First-principles data

r²SCAN+rVV10 gives a short-circuited metal-insulator-metal stack (metal: Cu(111), insulator: wurtzite GaN(0001)) (8 cation planes thick, fcc Cu strained to fit the film, abrupt single-domain model, at the interface that the polarization points away from) (remark: not checked against measurements) a number of contacts per unit area between film N and electrode Cu atoms of 16.3 per nm², a minimum d(N–Cu) across the interface (film N, electrode Cu) of 1.98 angstrom, a mean contact distance between the film's nitrogen and the electrode's copper atoms of 2.14 angstrom, a number of contacts per unit area between film Ga and electrode Cu atoms of 21.2 per nm², a minimum d(Ga–Cu) across the interface (film Ga, electrode Cu) of 2.70 angstrom and a mean contact distance between the film's gallium and the electrode's copper atoms of 2.86 angstrom.